compound; system; theory; remark; result
OH-terminated a-SiO2, 4.1 OH/nm²; etch step (*O)3Si(OH) + HF(g) → (*O)3SiF + H2O(g) (HF replacing OH), site with one Si atom initially bonded to four O atoms (1.60, 1.63, 1.64, 1.64 Å), 1.45 nm² surface cell; r2SCAN+rVV10; "one patch of a glass that a learned potential made; one site of one small amorphous model; the surface is metastable, as it has a lower form"; "zero-point correction to the activation barrier (from the adsorbed state) -0.07 eV; zero-point correction to the transition-state energy (relative to the separated reactants) 0.03 eV; zero-point correction to the adsorption energy before reaction 0.1 eV; zero-point correction to the reaction energy (from the separated reactants to the separated products) 0.01 eV"
Si(100)-(2×1), with one Cl on each dimer atom; "etch step (*Si)SiCl3 + *Si-Cl → *Si-*Si + SiCl4(g) (SiCl4 leaving, with a neighbour's Cl; once the site has reacted with 2 Cl2), 1.18 nm² cell"; r2SCAN+rVV10; includes the strain of a crowded layer; "zero-point correction to the activation barrier -0.03 eV; zero-point correction to the reaction energy (to the separated products) -0.04 eV"